HISS gives Mn2SnGe (I4mm) (+3% biaxial strain in the (001) plane, other dimensions held) a calculated energy band gap of 0.00 eV.